With PBEsol, we obtain for HgMg4S4Te [Cm, #8] a computed band gap of 1.02 eV.